We ran r2SCAN meta-GGA on Ca2Ag2Zn3 [C2/m] and found that its N(E_F) is 0.45 per eV per atom.

We ran r²SCAN+U on RbCo(SeO4)2 [P-1] and found that its absolute difference between majority- and minority-spin VBM energies is 0.05 eV and its fully spin-polarised energy range at the bottom of the conduction band is 2.81 eV.

We ran r²SCAN+rVV10 on Sr3Al2Bi4 [C2/c] and found that its single-crystal elastic constant C44 is 16.9 GPa, its single-crystal elastic constant C55 is 17.3 GPa, its single-crystal elastic constant C66 is 20.5 GPa, its single-crystal elastic constant C15 is -1.3 GPa, its single-crystal elastic constant C25 is 3.3 GPa and its single-crystal elastic constant C35 is -6.3 GPa.

When NiRh4ZnAl2 [P4/mmm] is calculated with r2SCAN meta-GGA, the number of electrons in occupied 3d states per Ni atom is 8.6, the centroid of the occupied Ni 3d PDOS (E_F = 0) is -2.54 eV, the number of electrons in occupied 4d states per Rh atom is 8.5, the centroid of the occupied Rh 4d PDOS (E_F = 0) is -2.75 eV, the number of electrons in occupied 3d states per Zn atom is 10 and the centroid of the occupied Zn 3d PDOS (E_F = 0) is -7.19 eV.

We ran r2SCAN meta-GGA on Ag3Se2 [P-421m] and found that its net magnetization is 0.050 T and its electron spin polarisation at ε_F is -18 %.

When ScPdCu4 [F-43m] is calculated with r2SCAN meta-GGA, the ε_1 at 633 nm is -2.7 and the Im(ε) at 633 nm is 19.

We ran r2SCAN meta-GGA on Hf7As4 [C2/m] and found that its net magnetization is 0.031 T and its electron spin polarisation at ε_F is 1 %.

We ran r²SCAN+rVV10 on Cs4Sn3Br10 [I4/mmm] and found that its m* of holes parallel to the (001) plane is 0.091 m_0.

We ran r2SCAN meta-GGA on Sc3Pd3Ge2Si [P-62m] and found that its single-crystal elastic constant C11 is 221 GPa, its single-crystal elastic constant C12 is 80.7 GPa, its single-crystal elastic constant C13 is 105 GPa, its single-crystal elastic constant C33 is 194 GPa and its single-crystal elastic constant C44 is 77.8 GPa.

We ran r2SCAN meta-GGA on La3Pd3Al8 [Immm] and found that its Bader partial charge averaged over La sites is 1.36 e, its Bader partial charge averaged over Pd sites is -1.94 e and its Bader partial charge averaged over Al sites is 0.22 e.

We ran r2SCAN meta-GGA on La2InSn [Amm2] and found that its single-crystal elastic constant C11 is 96.8 GPa, its single-crystal elastic constant C12 is 38.9 GPa, its single-crystal elastic constant C13 is 28.7 GPa, its single-crystal elastic constant C22 is 83.0 GPa, its single-crystal elastic constant C23 is 35.1 GPa and its single-crystal elastic constant C33 is 105 GPa.

We ran r²SCAN+rVV10 on LiGdTe2 [R-3m] and found that its Bader partial charge averaged over Li sites is 0.91 e, its Bader partial charge averaged over Gd sites is 1.75 e and its Bader partial charge averaged over Te sites is -1.33 e.